Computed values

Formula, Space group, Theory, DOS near E_F (about ±0.2 eV) [states/eV per atom]
YPtCu4, F-43m, DFT-PBE, 0.649